First-principles data

Formula & Symmetry & System & Functional & Remark & Ionization energy [eV] \\
\hline
P2S3 & Pmn21 & sheet, 3 layers & DFT-LDA & - & 6.06 \\
hexagonal CuH (11$\bar{2}$0) surface & P6$_3$mc, hexagonal & 5.7 Å film & DFT-LDA & - & 4.57 \\
MnSe2O5 & C2/c & (001) surface, 10.2 Å film & HISS & - & 6.96 \\
orthorhombic Al$_5$AsSb$_4$ (100) surface & Imm2, orthorhombic & 8.6 Å film & r²SCAN+rVV10 & - & 5.24 \\
tetragonal BaHAt (100) surface & P4/nmm, tetragonal & 14.2 Å film & r2SCAN meta-GGA & - & 4.70 \\
Ga2SSeTe(010) surface & Cm, no. 8 & 9.7-Å-thick slab & r²SCAN+D3(BJ)-ATM+SOC & - & 5.70 \\
orthorhombic GaNbO$_4$ (010) surface & Pnc2, orthorhombic & 4.7 Å film & optPBE-vdW & - & 8.81 \\
NaNiO6I & P312 & (11-20) surface, 9.9 Å film & DFT (PBEsol) & - & 6.72 \\
trigonal PtSSe & P$\bar{3}$m1, trigonal & ultrathin sheet, 4 layers & r2SCAN meta-GGA & - & 4.58 \\
orthorhombic Ag$_2$GeS$_2$Te (010) surface & Imm2, orthorhombic & 11.9 Å film & PBEsol+D3(BJ) & - & 4.99 \\
orthorhombic In$_3$Ga$_2$As$_3$Sb$_2$ (010) surface & Imm2, orthorhombic & 8.7 Å film & HSE06 hybrid DFT & - & 4.80 \\
rhombohedral SrGeF (11$\bar{2}$0) surface & R$\bar{3}$m, rhombohedral & 8.1 Å film & MS0 & - & 3.21 \\
monoclinic Cs$_2$Tl$_3$Cl$_5$ (010) surface & C2/m, monoclinic & 6.8 Å film & DFT (PBEsol) & - & 4.72 \\
orthorhombic Rb$_2$AgTaS$_4$ (010) surface & Fddd, orthorhombic & 6.8 Å film & HSEsol & - & 5.41 \\
rhombohedral Sb$_2$S$_2$Te & R3m, rhombohedral & ultrathin sheet, 2 layers & PBEsol+D3(BJ)-ATM & doubtful & 4.36 \\
Sr2CdO3 & Immm & (001) surface, 10.4 Å film & sX-LDA & - & 3.55 \\
ZrTi2SnSe8 & P2/m & sheet, 2 layers & r²SCAN+D3(BJ) & - & 5.87 \\
monoclinic NaAlP$_2$Se$_6$ & C2, monoclinic & ultrathin sheet, 2 layers & HSE06+D3 & - & 6.72 \\
orthorhombic CaGeO$_3$ perovskite (100) surface & - & 8.0 Å film & r2SCAN meta-GGA & - & 6.53 \\
orthorhombic SiSn (110) surface & Pnnm, orthorhombic & 9.8 Å film, hydrogen-capped & LAK & - & 4.95 \\
zinc-blende BePo (110) surface & - & 6.2 Å film & TASK & - & 5.11 \\
monoclinic BaGaSnSb$_3$ (010) surface & P2$_1$/m, monoclinic & 9.0 Å film & DFT (PBEsol) & - & 3.99 \\
CdHg2Zn2Se5 & Imm2 & (100) surface, 8.3 Å film & r²SCAN+rVV10 & - & 5.59 \\
Cs4RhO4 & I4/m & (100) surface, 12.9 Å film & WC & not the ground state & 1.15 \\
Sr$_2$AsI & - & (11$\bar{2}$0) thin film, about 9 Å thick (on the ordered crystal's own axes), with N for the outermost As & DFT (PBEsol) & - & 2.78 \\
rhombohedral NaScS$_2$ (11$\bar{2}$0) surface & R$\bar{3}$m, rhombohedral & 7.4 Å film & r2SCAN meta-GGA & - & 5.44 \\
trigonal TiSi$_2$C$_3$ (11$\bar{2}$0) surface & P3m1, trigonal & 6.3 Å film & DFT-LDA & - & 4.64 \\
GaAl3AsSb3 & P3m1 & (11-20) surface, 8.5 Å film & r2SCAN meta-GGA & - & 5.32 \\
rhombohedral CsPrS$_2$ (11$\bar{2}$0) surface & R$\bar{3}$m, rhombohedral & 4.2 Å film & HSE06 hybrid DFT & doubtful: this k-mesh is coarse for a metal & 5.27 \\
orthorhombic PdSnS (010) surface & Pca2$_1$, orthorhombic & 12.2 Å film & HISS & doubtful: the k-points may have missed a band edge, or a crossing of bands & 4.14 \\
rhombohedral HfS$_2$ & R$\bar{3}$m, rhombohedral & ultrathin sheet, 4 layers & r²SCAN+rVV10 & - & 6.68 \\
rhombohedral SrHfP$_2$ (11$\bar{2}$0) surface & R3m, rhombohedral & 11.5 Å film & HISS & - & 3.77 \\